Calculated properties

crystal, symmetry, case, theory, remark, result
wurtzite GaN, P63mc, "Sr on Ga's site, charge +1, spin 1, about Cs symmetry, nucleus: Sr with 5 N at 2.30 to 3.00 Å, part of the defect, 2.34 Å from the atom with the most spin", PBEsol on HSE06 geometries, "the sign means little, as η is near 1", electric quadrupole coupling constant of strontium-87 43.2 MHz
the aqueous cleavage of the Si-N bond of Si(OH)3-NHSi(NH2)3 (a cluster model of silicon nitride) by OH⁻, -, "3 further explicit waters, etchant at 1 mol/L, associative path", ωB97M-V/SMD//B3LYP-D4, this method missed its lab check, electronic energy of the product complex relative to the isolated reactants -112.5 kJ mol⁻¹
m-HfO2, -, "Ca(Hf)–F(i) complex, net spin 0 μB at charge -1 and 1 μB at charge -2", HSE06, the same atoms are lower as another defect; it has rearranged away from the named sites; one charge is never the lowest (negative U), (-1/-2) charge transition level above the VBM 2.67 eV; (-1/-2) charge transition level below the CBM 3.05 eV
β-Si3N4(0001) surface terminated with 6.0 NH2 and 6.0 NH per nm², -, "band of the twist of NH2 bonded to Hf and Si (mixed with the wag of NH2 bonded to Hf and Si; the higher in wavenumber of 2 such; one mode per cell) at the reacting site after the step N-HfCl2(NH2)* + NH3 → N-HfCl(NH2)2* + HCl (earlier: HfCl4 binds at N-H and loses Cl as HCl, then NH3 replaces the grafted group's Cl with NH2, releasing HCl), 1.5 nm² cell", PBEsol, such values missed their lab check in r2SCAN+rVV10; the product may have lower forms, harmonic wavenumber 1048 cm-1